diamond-cubic Ge in Fd-3m, Zr on Ge's site, neutral, Zr relaxed off the site, 1e20 defects/cm³
functional: HSE06 (partly with r2SCAN force constants) + T-matrix and Boltzmann transport
remark: the same calculation in r2SCAN missed its lab check; from a small supercell, whose images affect the defect strongly
mean inverse phonon lifetime at 0.5 THz from defect-induced force-constant changes alone: 0.13 ns⁻¹
mean inverse phonon lifetime at 1 THz from defect-induced force-constant changes alone: 2.8 ns⁻¹
mean inverse phonon lifetime at 1.5 THz from defect-induced force-constant changes alone: 33 ns⁻¹
mean inverse phonon lifetime at 2 THz from defect-induced force-constant changes alone: 130 ns⁻¹
mean inverse phonon lifetime at 3 THz from defect-induced force-constant changes alone: 72 ns⁻¹
mean inverse phonon lifetime at 4 THz from defect-induced force-constant changes alone: 40 ns⁻¹

interstitial hydrogen near the interface between amorphous SiO2 and the underlying amorphous InGaZnO4, 0.6 Å from interface 2 on the amorphous SiO2 side, bonded to 1 O when charged +1 and to 1 In + 1 Zn when charged -1, EF at the valence-band top of amorphous InGaZnO4, relative to molecular H2
functional: HISS
remark: one site in one model; not checked against measurements
defect formation energy in charge state +1: -3.69 eV

metathesis reaction IrCl3 + BH3 → IrHCl2 + BH2Cl in the gas phase
functional: PBE0-D3(BJ)//ωB97X-D3(BJ)
remark: not checked against measurements; strong spin-orbit coupling is left out
ΔH_rxn at 298 K: -124.2 kJ mol⁻¹

4H-SiC(0001), with one OH on each top Si atom, adsorbed product of the step O-H* + MoO2Cl2 → O-MoO2Cl* + HCl, coverage 1.02 per nm²
functional: r2SCAN on r2SCAN+rVV10 geometries
remark: an idealized termination; the product may have lower forms
vacuum level with the adsorbate relative to that of the adsorbate-free surface: 1.11 eV

process H2O + Si(OH)3(OSiH3) → SiH3(OH) + Si(OH)4 in the aqueous phase, undissociated solutes at 1 mol L⁻¹ in pure water, no explicit solvent molecules
functional: ωB97M-V/SMD//B3LYP-D4
remark: checked against only a few measurements
Gibbs free energy of reaction at 25 °C: 4.7 kJ mol⁻¹
ΔE_rxn (electronic): 17.2 kJ mol⁻¹

a free-standing (100) film of 6 cation layers cut from antipolar orthorhombic (Pbca) HfO2, indexed on a 10.0 × 5.2 × 5.0 Å cell, 1×2 cell, bare
functional: PBEsol on r2SCAN+rVV10 geometries
remark: not checked against measurements
surface formation energy (mean of both faces): 1.94 J m-2
E_rel (reference: bulk monoclinic P21/c): 573.8 meV per cation
parent-crystal ΔE vs. bulk monoclinic (P21/c): 42.3 meV per cation
absolute difference in E_vac between the top and bottom surfaces: 0.03 eV

SOCl2/Co(0001), clean surface, coverage 1.19 per nm², reacted: split into S (on Co), O (on Co) and 2 × Cl (on Co), 1 S-O and 2 S-Cl bonds opened
functional: rev-vdW-DF2
shortest bond length between an S atom of the adsorbate and an Co atom of the surface: 2.17 Å

gas-phase electron-impact dissociative ionization e + ClOF → ClF⁺ + O + 2e
functional: B2GP-PLYP-D3(BJ)//ωB97X-D3(BJ)
remark: not checked against measurements
0 K thermochemical threshold energy: 14.13 eV

gaseous V(NEtMe)2⁺, triplet, cation of: bis(ethylmethylamido)vanadium
functional: ωB97X-D3(BJ)
vanadium–nitrogen distance (centre to ligand): 1.818 Å
N-V-N bond angle: 115 degrees

Si-O acid hydrolysis step in PSG wet etching by aqueous H3O⁺ (cluster model SiF3-OPO(OH)2), with 3 extra explicit water molecules and 1 M etchant, via an associative route
functional: PBE0-D3(BJ)/SMD//B3LYP-D4
remark: this method missed its lab check; in ωB97M-V/SMD it lies below a neighboring minimum, so is no barrier from that side; probably too high, as the hydronium must stay beside the bond
Gibbs energy ΔG at 25 °C of transition state 2 (2 hydrogen transfers) referenced to infinitely separated reactants: 4.8 kJ mol⁻¹

gaseous EtSH, name: ethanethiol
functional: binary-encounter-Bethe (BEB) theory on Hartree-Fock orbitals with an ωB97M-V threshold
peak electron-impact total ionization cross section (TICS): 9.54 Å²

beta-Si3N4 in P63/m, Fe_i center, total magnetic moment 3 μB for q = -1 and 2 μB for q = -2, metastable configuration at q = -2
functional: HSE06
remark: such values missed their lab check
0 K emission peak width (FWHM) for capture of a VBM hole by the -2 charge state: 0.53 eV